| compound | space group | system | theory | remark | γ_surf [J m⁻²] |
|---|---|---|---|---|---|
| Zn3SeTe2 | P6_3mc | (10-10) facet, 7.2 Å film | HSE | - | 0.23 |
| Y5CuIn4 | P4/mmm | (110) facet, 4.9 Å film | vdW-DF2 | doubtful: it includes the strain energy of another functional's geometry | 0.73 |
| Ta8Nb | I4/mmm | (110) facet, 7.0 Å film | r²SCAN | - | 2.62 |
| PbSnSe2 | Cmmm | (100) facet, 10.6 Å film | HSE | doubtful: it includes the strain energy of another functional's geometry | 0.40 |
| MgIn2 | P-62m | (10-10) facet, 19.4 Å film | r²SCAN | - | 0.51 |
| TiVO4 | P21/m | (010) surface, 7.3 Å film | HSE | - | 0.51 |
| Ru5Pt4 | I4/mmm | (100) facet, 8.1 Å film | r2SCAN+SOC | doubtful: it includes the strain energy of another functional's geometry | 2.76 |
| Ru3Ir2NiAl2 | P4/mmm | (110) facet, 9.6 Å film | optB88-vdW | doubtful: it includes the strain energy of another functional's geometry | 2.69 |
| K2NaNbO4 | I-4 | (100) facet, 8.6 Å film | r²SCAN | doubtful: it includes the strain energy of another functional's geometry | 0.47 |
| HfTa6Mo2 | C2/m | (100) facet, 9.8 Å film | SCAN+rVV10 | doubtful: it includes the strain energy of another functional's geometry | 3.38 |
| Ta6Cr5Mn | Immm | (001) facet, 19.4 Å film | GGA-PBEsol | - | 3.12 |
| TaNi | P4/nmm | (001) facet, 5.8 Å film | HISS+SOC | doubtful: it includes the strain energy of another functional's geometry | 4.19 |
| Cu8In | I4/mmm | (100) facet, 3.9 Å film | HSE | doubtful: it includes the strain energy of another functional's geometry | 1.44 |
| ZrTa5Mo6 | Immm | (001) facet, 20.4 Å film | r2SCAN+D3(BJ)+SOC | doubtful: it includes the strain energy of another functional's geometry | 3.36 |
| La2InGa | Fm-3m | (110) facet, 8.1 Å film | HSE | doubtful: it includes the strain energy of another functional's geometry | 0.92 |
| La2Fe2Al2C | C2/m | (010) facet, 8.4 Å film | GGA-PBEsol | - | 1.71 |
| Hf2TaC2N | P3m1 | (11-20) facet, 6.4 Å film | HSE | doubtful: it includes the strain energy of another functional's geometry | 3.42 |
| orthorhombic NiGe | Pnma | (100) surface, 10.6 Å film | PET-OMat-S (machine-learned potential) | - | 1.63 |
| copper(III) oxide | Fdd2 | (110) facet, 3.7 Å film | LDA | doubtful: it includes the strain energy of another functional's geometry | 1.98 |
| CaLa2Zn | Immm | (001) facet, 6.1 Å film | HSE | doubtful: it includes the strain energy of another functional's geometry | 0.95 |
| InSn2Sb | I-42d | (110) facet, 4.6 Å film | GGA-PBEsol | - | 0.50 |
| Fr5AuBr4 | I4/mmm | (100) facet, 7.8 Å film | GGA-PBEsol | - | 0.18 |
| scheelite-type LiBiF4 | - | (101) facet, 14.3 Å film | SCAN+rVV10 | doubtful: it includes the strain energy of another functional's geometry | 0.73 |
| Pb5CdS6 | C2/m | (010) surface, 12.3 Å film | r²SCAN | - | 0.35 |
| Sr5Ca2 | C2/m | (010) surface, 8.7 Å film | rev-vdW-DF2 | doubtful: it includes the strain energy of another functional's geometry | 0.41 |
| SrTcO3 | C2/m | (100) surface, 18.2 Å film | LDA | doubtful: it includes the strain energy of another functional's geometry | 0.63 |
| yttrium niobate | P2/c | (010) facet, 5.4 Å film | r²SCAN | doubtful: it includes the strain energy of another functional's geometry | 1.47 |
| TiMo2Ga2 | P4/mbm | (100) facet, 13.3 Å film | r2SCAN+SOC | doubtful: it includes the strain energy of another functional's geometry | 2.76 |
| yttrium(III) selenide | Fddd | (001) facet, 6.0 Å film | r²SCAN | - | 0.58 |
| OsAl2 | I4/mmm | (101) facet, 8.9 Å film | r²SCAN | - | 2.68 |
| Fe3As | P63/mmc | (0001) surface, 6.3 Å film | MACE-MPA-0 (machine-learned potential) | - | 1.11 |
| MgZn2Te3 | Cc | (010) surface, 19.8 Å film | PET-OMat-S (machine-learned potential) | - | 0.27 |